Computed values

At the r²SCAN+rVV10 level, C<sub>7</sub>H<sub>8</sub>O<sub>2</sub>S in No. 2 shows a C11 of 30.4 GPa, a C12 of 6.3 GPa, a C13 of 10.2 GPa, a C22 of 19.1 GPa, a C23 of 12.1 GPa and a C33 of 23.4 GPa.